DFT results

## reaction Rh(CO)* → Rh* + CO* on Si-terminated MnP-type RhSi(011) (axes b < a < c) precovered with 15.2 Si per nm², 1.58 nm² cell
r2SCAN+rVV10//rev-vdW-DF2 results
remark: the same calculation in rev-vdW-DF2 missed its lab check on clean surfaces' barriers; the surface itself rearranges; the top lies below the separated reactants or products
reaction barrier measured from the adsorbed reactant: 1.10 eV
activation energy of the reverse reaction from the separately adsorbed products: -0.10 eV